Simulation summary

At the transition-state theory on r²SCAN+rVV10 level, (cyclopentadienyl)tris(dimethylamido)hafnium adsorbed on amorphous HfO2 with 6.7 F per nm² (1.19 nm² cell) (remark: not checked against measurements; one patch of a glass that a learned potential made; the slab has a lower form) shows an Arrhenius activation energy of molecular desorption at 250 °C of 2.20 eV, a log10(ν_des / s⁻¹) for desorption of the intact molecule at 250 °C of 23.1, a log10 k_des (k_des in s⁻¹) for desorption of the intact molecule at 150 °C of -3.1, a log10 k_des (k_des in s⁻¹) for desorption of the intact molecule at 250 °C of 1.9, a log10 k_des (k_des in s⁻¹) for desorption of the intact molecule at 350 °C of 5.3 and a log10 k_des (k_des in s⁻¹) for desorption of the intact molecule at 450 °C of 7.7.
At the transition-state theory on optB88-vdW//r²SCAN+rVV10 level, bis(cyclopentadienyl)ruthenium adsorbed on Si-H-terminated α-cristobalite SiO2(101) (4.9 groups/nm²) (1.63 nm² supercell) (remark: not checked against measurements) shows an Arrhenius activation energy of molecular desorption at 250 °C of 0.49 eV, a log10 k_des (k_des in s⁻¹) for desorption of the intact molecule at 150 °C of 10.4, a log10 k_des (k_des in s⁻¹) for desorption of the intact molecule at 250 °C of 11.6, a log10 k_des (k_des in s⁻¹) for desorption of the intact molecule at 350 °C of 12.3 and a log10 k_des (k_des in s⁻¹) for desorption of the intact molecule at 450 °C of 12.8.
According to transition-state theory on rev-vdW-DF2//r²SCAN+rVV10, H2O adsorbed on a full inhibitor layer of butyltrihydroxysilane (bound by Si(nBu)(OH)3 → SiC4H11O3* + ½ H2; 5.4 per nm²) on bare tungsten(110) (1.48 nm² supercell) (remark: r2SCAN+rVV10 missed its lab check on layers' densities and losses; includes a rearrangement of the surface) has an Arrhenius activation energy of molecular desorption at 250 °C of 0.59 eV, a log10 k_des (k_des in s⁻¹) for desorption of the intact molecule at 150 °C of 9.9, a log10 k_des (k_des in s⁻¹) for desorption of the intact molecule at 250 °C of 11.2, a log10 k_des (k_des in s⁻¹) for desorption of the intact molecule at 350 °C of 12.1 and a log10 k_des (k_des in s⁻¹) for desorption of the intact molecule at 450 °C of 12.8.
At the transition-state theory on optB88-vdW//r²SCAN+rVV10 level, MoF6 adsorbed on TiN(111) capped with a complete NH layer in place of the next N layer (0.93 nm² supercell) (remark: not checked against measurements; crowded by its periodic images; the adsorbed molecule is an ion) shows an Arrhenius activation energy of molecular desorption at 250 °C of 1.74 eV, a log10 k_des (k_des in s⁻¹) for desorption of the intact molecule at 150 °C of -5.7, a log10 k_des (k_des in s⁻¹) for desorption of the intact molecule at 250 °C of -1.7, a log10 k_des (k_des in s⁻¹) for desorption of the intact molecule at 350 °C of 1.0 and a log10 k_des (k_des in s⁻¹) for desorption of the intact molecule at 450 °C of 2.9.